crystal; space group; theory; spectral position of the reflectivity minimum [nm]; reflectivity at the dip wavelength [%]
Hf6Sn2Si; P-62m; DFT-r2SCAN; 400; 40
NiZn8; I4/mmm; DFT-r2SCAN; 420; 59
ScAg6Al6; Immm; DFT-r2SCAN; 520; 61
BaNiSn2; R-3m; DFT-r2SCAN; 600; 34
CaLaIn4; F-43m; DFT-r2SCAN; 540; 55
Y4CAsS2; I4/mmm; DFT-r2SCAN; 480; 24
ScHf2Pd4Ge4; Immm; DFT-r2SCAN; 570; 47
Ti2VCu; P4/mmm; DFT-r2SCAN; 460; 45
LiAu3; Pm-3m; DFT-r2SCAN; 480; 44
La4AgZn3; P4/mmm; DFT-r2SCAN; 560; 59
BaMgAu4Ga2; R-3m; DFT-r2SCAN; 530; 61
LaNiSn; P-62m; DFT-r2SCAN; 610; 50